single chlorine solute atom on a substitutional site 3.0 Å below the (10-10) surface of ruthenium; BEEF-vdW on rescaled rev-vdW-DF2 geometries (remark: the same calculation in rev-vdW-DF2 missed its lab check on pure metals); formation energy of substitutional Cl on the Ru site relative to HCl(g) − 1/2 H2(g) and Ru(s): 4.56 eV; segregation energy ΔE_seg referenced to a like site 4.6 Å beneath the surface (negative values favour this site): 0.01 eV
Cu substituting for one Si atom in the outermost atomic layer of Si-terminated NbSi2(10-12); r²SCAN+rVV10 on rescaled rev-vdW-DF2 geometries (remark: the same calculation in rev-vdW-DF2 missed its lab check on pure metals; metastable, as the impurity lies lower away from the site); substitutional formation energy E_form (Cu supplied by solid copper, Si removed to solid silicon): 1.90 eV; segregation energy ΔE_seg referenced to a like site 4.1 Å beneath the surface (negative values favour this site): 0.30 eV
one Nb-for-Si substitution 0.6 Å deep in C54-type TiSi2(111) with Si termination, lattice parameters a < b < c; r²SCAN+rVV10 on rescaled rev-vdW-DF2 geometries (remark: the same calculation in rev-vdW-DF2 missed its lab check on pure metals; the clean surface is partly reconstructed); substitutional formation energy E_form (Nb supplied by solid niobium, Si removed to solid silicon): 1.92 eV; segregation energy ΔE_seg referenced to a like site 4.4 Å beneath the surface (negative values favour this site): 0.47 eV
K_Ta substitutional defect in amorphous TaN, mean value over the sites sampled; RPBE on r²SCAN geometries (remark: not checked against measurements; a learned potential made the glass); E_sub (vs. bulk K and bulk Ta): 3.41 eV
Ga on W's site in amorphous WN, mean over sites; RPBE on r²SCAN geometries (remark: not checked against measurements; a learned potential made the glass); E_sub (vs. bulk Ga and bulk W): 1.06 eV
Rh_Ti substitutional defect in amorphous TiSi, mean value over the sites sampled; PBEsol on r²SCAN geometries (remark: not checked against measurements; a learned potential made the glass); E_sub (vs. bulk Rh and bulk Ti): -0.07 eV
Ge in place of one Si atom 4.5 Å below the Si-terminated CoSi2(111) surface; RPBE on rescaled rev-vdW-DF2 geometries (remark: the same calculation in rev-vdW-DF2 missed its lab check on pure metals; the thin clean slab is slightly more stable with its upper planes slid); substitutional formation energy E_form (Ge supplied by solid germanium, Si removed to solid silicon): 0.74 eV; segregation energy ΔE_seg referenced to a like site 6.1 Å beneath the surface (negative values favour this site): 0.00 eV
one Pd atom replacing one Si atom 2.5 Å under the Si-terminated (112) face of MoSi2 in its tetragonal form; BEEF-vdW on rescaled rev-vdW-DF2 geometries (remark: the same calculation in rev-vdW-DF2 missed its lab check on pure metals); substitutional formation energy E_form (Pd supplied by solid palladium, Si removed to solid silicon): 1.87 eV; segregation energy ΔE_seg referenced to a like site 4.4 Å beneath the surface (negative values favour this site): -0.48 eV
Ge in place of one Ir atom 0.6 Å below the Si-terminated IrSi(011) surface, axes b < a < c, Ge relaxes off the site; rev-vdW-DF2 (remark: this method missed its lab check on pure metals; metastable, as the impurity lies lower away from the site); substitutional formation energy E_form (Ge supplied by solid germanium, Ir removed to solid iridium): 0.53 eV
Sc substituting for one Ir atom in the first layer of the Ir(111) surface; BEEF-vdW on rescaled rev-vdW-DF2 geometries (remark: the same calculation in rev-vdW-DF2 missed its lab check on pure metals); substitutional formation energy E_form (Sc supplied by solid scandium, Ir removed to solid iridium): -2.66 eV; segregation energy ΔE_seg referenced to a like site 4.4 Å beneath the surface (negative values favour this site): -0.59 eV
Ni substituting for one Mo atom in the first layer of the Mo(110) surface; rev-vdW-DF2 (remark: this method missed its lab check on pure metals); formation energy of substitutional Ni with respect to elemental solid Mo and ferromagnetic bulk Ni: -0.04 eV; segregation energy ΔE_seg referenced to a like site 4.4 Å beneath the surface (negative values favour this site): -0.88 eV
substitutional Hf at the Si site 4.2 Å below the Ru/Si-terminated CsCl-type RuSi(110) surface; rev-vdW-DF2 (remark: this method missed its lab check on pure metals); substitutional formation energy E_form (Hf supplied by solid hafnium, Si removed to solid silicon): -0.46 eV
P substituting for one Ta atom at a depth of 4.2 Å in Si-terminated TaSi2(10-12), P does not stay on-site when relaxed; r²SCAN+rVV10 on rescaled rev-vdW-DF2 geometries (remark: the same calculation in rev-vdW-DF2 missed its lab check on pure metals; metastable, as a structure with a displaced host atom lies lower); energy change on replacing one tantalum atom with phosphorus drawn from gaseous PH3 less 3/2 H2, the removed atom going to solid tantalum: 4.13 eV
Ge substituting for one Si atom in the outermost atomic layer of Si-terminated Mo3Si(110); rev-vdW-DF2 (remark: this method missed its lab check on pure metals); substitutional formation energy E_form (Ge supplied by solid germanium, Si removed to solid silicon): -0.05 eV; segregation energy ΔE_seg referenced to a like site 3.2 Å beneath the surface (negative values favour this site): -0.69 eV
single nickel solute atom on a substitutional site 4.6 Å below the (100) surface of tungsten; RPBE on rescaled rev-vdW-DF2 geometries (remark: the same calculation in rev-vdW-DF2 missed its lab check on pure metals); formation energy of substitutional Ni with respect to elemental solid W and ferromagnetic bulk Ni: 1.12 eV
P in place of one Al atom 2.1 Å below the Al/Co-terminated CoAl(110) surface; BEEF-vdW on rescaled rev-vdW-DF2 geometries (remark: the same calculation in rev-vdW-DF2 missed its lab check on pure metals); energy change on replacing one aluminum atom with phosphorus drawn from gaseous PH3 less 3/2 H2, the removed atom going to solid aluminum: -0.05 eV; segregation energy ΔE_seg referenced to a like site 4.1 Å beneath the surface (negative values favour this site): -0.49 eV
stepped Rh(211) with one top-plane Rh atom replaced by B, B does not stay on-site when relaxed; BEEF-vdW on rescaled rev-vdW-DF2 geometries (remark: the same calculation in rev-vdW-DF2 missed its lab check on pure metals); energy change on replacing one rhodium atom with boron drawn from gaseous BH3 less 3/2 H2, the removed atom going to solid rhodium: -1.41 eV; segregation energy ΔE_seg referenced to a like site 4.5 Å beneath the surface (negative values favour this site): -1.68 eV
Zn substituting for one Al atom in the top layer of Al/Sc-terminated Al3Sc(111); RPBE on rescaled rev-vdW-DF2 geometries (remark: the same calculation in rev-vdW-DF2 missed its lab check on pure metals); substitutional formation energy E_form (Zn supplied by solid zinc, Al removed to solid aluminum): 0.26 eV; segregation energy ΔE_seg referenced to a like site 4.9 Å beneath the surface (negative values favour this site): 0.11 eV
As in place of one Ti atom 1.3 Å below the Al-terminated Al3Ti(110) surface, As relaxes off the site; RPBE on rescaled rev-vdW-DF2 geometries (remark: the same calculation in rev-vdW-DF2 missed its lab check on pure metals); energy change on replacing one titanium atom with arsenic drawn from gaseous AsH3 less 3/2 H2, the removed atom going to solid titanium: 1.30 eV; segregation energy ΔE_seg referenced to a like site 4.0 Å beneath the surface (negative values favour this site): -0.11 eV
Ru_Ti substitutional defect in amorphous TiSi, mean value over the sites sampled; RPBE on r²SCAN geometries (remark: not checked against measurements; a learned potential made the glass); E_sub (vs. bulk Ru and bulk Ti): 0.24 eV
Ru in place of one Al atom 2.8 Å below the Al-terminated RuAl(100) surface; r²SCAN+rVV10 on rescaled rev-vdW-DF2 geometries (remark: the same calculation in rev-vdW-DF2 missed its lab check on pure metals; magnetic, but relaxed without spin); substitutional formation energy E_form (Ru supplied by solid ruthenium, Al removed to solid aluminum): 2.52 eV
O substituting for one Si atom at a depth of 0.4 Å in Sc-terminated ScSi(010), axes c < a < b, O relaxes off the site; RPBE on rescaled rev-vdW-DF2 geometries (remark: the same calculation in rev-vdW-DF2 missed its lab check on pure metals; metastable, as a structure with a displaced host atom lies lower); substitution energy of O for Si (O referenced to gas-phase H2O minus H2, Si to solid Si): -0.28 eV; segregation energy ΔE_seg referenced to a like site 5.4 Å beneath the surface (negative values favour this site): -0.74 eV
Ti_Si in the topmost plane of tetragonal WSi2(112) (Si termination); BEEF-vdW on rescaled rev-vdW-DF2 geometries (remark: the same calculation in rev-vdW-DF2 missed its lab check on pure metals); substitutional formation energy E_form (Ti supplied by solid titanium, Si removed to solid silicon): -0.13 eV; segregation energy ΔE_seg referenced to a like site 4.4 Å beneath the surface (negative values favour this site): -0.76 eV
Al/Ir-terminated IrAl(110) with one Al atom 4.4 Å below the surface replaced by Sn; BEEF-vdW on rescaled rev-vdW-DF2 geometries (remark: the same calculation in rev-vdW-DF2 missed its lab check on pure metals); E_f(Sn_Al) with μ_Sn from solid α-Sn and μ_Al from solid Al: 2.89 eV